{"formula": "Ni2Au", "sg": "I4/mmm, tetragonal", "xc": "HSE06", "remark": "doubtful: it relaxed to a cell whose proportions differ from the given one's by over 8%", "electronic density of states near the Fermi level (within about 0.2 eV) [states/eV per atom]": 0.407, "degree of spin polarisation around EF [%]": -55.51, "max. atomic spin moment ms [μ_B]": 0.992}
{"formula": "TaSe2", "sg": "R-3m", "case": "+3% biaxial strain in the (0001) plane, other dimensions held", "xc": "HSE06+D3(BJ)", "electronic density of states near the Fermi level (within about 0.2 eV) [states/eV per atom]": 0.482, "Fermi-surface average of vF [10⁵ m/s]": 5.704, "energy relative to the unstrained structure [meV/atom]": 20.08, "average in-plane stress (tensile positive) [GPa]": 5.016}
{"formula": "Al3SbTe2", "sg": "Immm, orthorhombic", "xc": "OFR2", "electronic density of states near the Fermi level (within about 0.2 eV) [states/eV per atom]": 0.288}
{"formula": "Ta2BeCo3", "sg": "R-3m, rhombohedral", "case": "in the Ta2BeNb3 lattice", "xc": "LDA", "electronic density of states near the Fermi level (within about 0.2 eV) [states/eV per atom]": 2.138, "degree of spin polarisation around EF [%]": -21.35, "max. atomic spin moment ms [μ_B]": 1.281}
{"formula": "NbCoP", "sg": "P-62m", "xc": "LDA", "electronic density of states near the Fermi level (within about 0.2 eV) [states/eV per atom]": 0.776}
{"formula": "Sn2Au4SbBi", "sg": "I4/mmm, tetragonal", "xc": "WC", "remark": "doubtful", "electronic density of states near the Fermi level (within about 0.2 eV) [states/eV per atom]": 0.521}
{"formula": "ScAsTe", "sg": "P4/nmm, tetragonal", "xc": "PBEsol", "electronic density of states near the Fermi level (within about 0.2 eV) [states/eV per atom]": 0.346, "Voigt–Reuss–Hill shear modulus [GPa]": 44.57, "aggregate Young's modulus Y (VRH) [GPa]": 112.7, "elastic tensor component C11 [GPa]": 146.4, "elastic tensor component C12 [GPa]": 70.04, "elastic tensor component C13 [GPa]": 44.34}
{"formula": "Ga5N4Sb", "sg": "Cm", "xc": "PBEsol", "remark": "doubtful", "electronic density of states near the Fermi level (within about 0.2 eV) [states/eV per atom]": 0.136}
{"formula": "A15 Nb3Si", "case": "+1% strain along [110], no Poisson relaxation", "xc": "LDA", "electronic density of states near the Fermi level (within about 0.2 eV) [states/eV per atom]": 1.309, "energy relative to the unstrained structure [meV/atom]": 1.615, "longitudinal stress in uniaxial tension (+) or compression (−) [GPa]": 2.944}
{"formula": "TiAs", "sg": "P63/mmc, hexagonal", "case": "uniaxially strained by +4.5% along [11-20]", "xc": "HSE06", "electronic density of states near the Fermi level (within about 0.2 eV) [states/eV per atom]": 0.328, "energy relative to the unstrained structure [meV/atom]": 14.51, "longitudinal stress in uniaxial tension (+) or compression (−) [GPa]": 6.567}
{"formula": "CoMn7", "sg": "Fm-3m, cubic", "case": "in the CoNi7 lattice", "xc": "r²SCAN", "electronic density of states near the Fermi level (within about 0.2 eV) [states/eV per atom]": 1.013, "degree of spin polarisation around EF [%]": 8.48, "max. atomic spin moment ms [μ_B]": 2.405}
{"formula": "ordered Ga0.25In0.75As", "sg": "P-3m1, trigonal", "xc": "r²SCAN", "electronic density of states near the Fermi level (within about 0.2 eV) [states/eV per atom]": 0.357}
{"formula": "NbRuRhGa", "sg": "F-43m", "xc": "LDA", "electronic density of states near the Fermi level (within about 0.2 eV) [states/eV per atom]": 1.034, "Fermi-surface average of vF [10⁵ m/s]": 2.447, "elastic tensor component C11 [GPa]": 205.3, "elastic tensor component C12 [GPa]": 277.0, "elastic tensor component C44 [GPa]": 90.70}
{"formula": "CoAl7", "sg": "P2/m, monoclinic", "case": "in the AgAl7 lattice", "xc": "SG4", "electronic density of states near the Fermi level (within about 0.2 eV) [states/eV per atom]": 0.516}
{"formula": "Y3AuNiCuAl3", "sg": "P-6", "xc": "HSE06", "electronic density of states near the Fermi level (within about 0.2 eV) [states/eV per atom]": 0.539}
{"formula": "hexagonal Sb2Te", "sg": "P-3m1", "xc": "LDA", "electronic density of states near the Fermi level (within about 0.2 eV) [states/eV per atom]": 0.090}
{"formula": "AgSn4", "sg": "Ccce", "xc": "optB86b-vdW", "electronic density of states near the Fermi level (within about 0.2 eV) [states/eV per atom]": 0.493}
{"formula": "In2Ga3P2Sb3", "sg": "R3m", "case": "on the lattice of In2Ga3P2As3", "xc": "TM", "electronic density of states near the Fermi level (within about 0.2 eV) [states/eV per atom]": 0.084}
{"formula": "La3YBi4", "sg": "Cmmm", "case": "+4.5% shear strain between [100] and [001]", "xc": "PBEsol", "electronic density of states near the Fermi level (within about 0.2 eV) [states/eV per atom]": 0.151, "energy relative to the unstrained structure [meV/atom]": 13.08, "shear stress [GPa]": 2.745}
{"formula": "AgInSn2", "sg": "P4/mmm", "case": "+2.25% shear strain between [100] and [001]", "xc": "HSE06", "electronic density of states near the Fermi level (within about 0.2 eV) [states/eV per atom]": 0.326, "Fermi-surface average of vF [10⁵ m/s]": 10.36, "energy relative to the unstrained structure [meV/atom]": 0.696, "shear stress [GPa]": 0.312}
{"formula": "Pd2AuCu", "sg": "P4/mmm, tetragonal", "xc": "TPSS", "electronic density of states near the Fermi level (within about 0.2 eV) [states/eV per atom]": 0.760, "Fermi-surface average of vF [10⁵ m/s]": 4.199}
{"formula": "TaRu2Si", "sg": "P4/mmm", "xc": "LDA", "electronic density of states near the Fermi level (within about 0.2 eV) [states/eV per atom]": 0.606, "Fermi-surface average of vF [10⁵ m/s]": 4.823, "Voigt–Reuss–Hill shear modulus [GPa]": 114.8, "aggregate Young's modulus Y (VRH) [GPa]": 304.6, "elastic tensor component C11 [GPa]": 464.5, "elastic tensor component C12 [GPa]": 181.4}
{"formula": "HfZr2TiN4", "sg": "Pmmm", "xc": "PBEsol", "electronic density of states near the Fermi level (within about 0.2 eV) [states/eV per atom]": 0.350, "Voigt–Reuss–Hill shear modulus [GPa]": 168.1, "aggregate Young's modulus Y (VRH) [GPa]": 418.4, "Hill-averaged Poisson ratio": 0.245, "longitudinal wave speed cL in a polycrystal [km/s]": 7.583, "vt (polycrystal) [km/s]": 4.408}
{"formula": "PdNiAgIn2", "sg": "P3m1, trigonal", "case": "at 8 GPa", "xc": "LDA", "electronic density of states near the Fermi level (within about 0.2 eV) [states/eV per atom]": 0.489}